DFT results

With r²SCAN, we obtain for Sr2Mo4Si3GeC2 in No. 107 a ρ of 6.127 g/cm3, an average nearest-neighbor distance of 2.367 Å, a lattice constant a of 5.961 Å, a length of lattice vector c of 11.29 Å, an average nearest-neighbor distance around Si (CN = 5) of 2.588 Å and an average nearest-neighbor distance around Ge (CN = 5) of 2.644 Å.